Crystal, Symmetry, Method, E_f [eV per atom]
tetragonal ZnCu₂CaBa₂O₆, P4/mmm, r²SCAN+U, -2.05
trigonal InMnCeCl₆, P3̄1c, r²SCAN+U+rVV10, -1.87